Simulation summary

[DFT-PBEsol] W_5 on clean Ti-terminated TiN(111), lowest form found, unreacted with the surface (remark: the same calculation in r2SCAN+rVV10 missed its lab check; includes a change of the slab's own moment; the slab's magnetism may be an artefact): formation energy per metal atom (reference: bulk metal) = 1.54 eV, cluster binding energy per atom with respect to atoms in vacuum (> 0 if bound) = 7.60 eV, fragmentation energy into adsorbed clusters of 3 and 2 atoms = 1.56 eV
[DFT-PBEsol] Ta_3 on unpassivated Si(100) p(2×2) (buckled-dimer reconstruction), lowest form found, unreacted with the surface (remark: the same calculation in r2SCAN+rVV10 missed its lab check; an atom lies within the surface; rests on an intact structure that is metastable against reacting with the surface; the flat form isn't level): formation energy per metal atom (reference: bulk metal) = 1.41 eV, cluster binding energy per atom with respect to atoms in vacuum (> 0 if bound) = 7.52 eV